DFT results

B3LYP-D4/C-PCM gives the fourth transition state in the aqueous cleavage of the Ge-Ge bond of Ge(OH)-Ge at a corner of a ten-atom cage cut from germanium and capped with H, as on a (111) face (a cluster model of germanium) by HF2⁻ (3 further explicit waters, etchant at 1 mol/L, associative path; at this point: H transfer) a Ge-Ge distance (bond to the leaving group) of 4.205 Å and a magnitude of the imaginary frequency of 895 cm-1.
B3LYP-D4/C-PCM gives the second transition state in the aqueous cleavage of the Ge-Ge bond of Ge(OH)2F-GeH3 (a cluster model of germanium) by water (3 further explicit waters, in pure water, associative path; at this point: Ge-Ge breaks) a Ge-Ge distance (bond to the leaving group) of 3.565 Å and a magnitude of the imaginary frequency of 69 cm-1.